Computed values

Compound & Case & Functional & Remark & Mean ICOHP of the intact back bonds to Si before the modification (surface Si bonded to 1 Br of the added atoms) [eV] & Mean ICOHP of the intact back bonds to Si after the modification (surface Si bonded to 1 Br of the added atoms) [eV] \\
\hline
Si(110), with one H on each top Si atom, after replacing 2.4 H per nm² by Br & 1.25 nm² cell & r²SCAN+rVV10 & from a provisional projection & -5.56 & -5.56 \\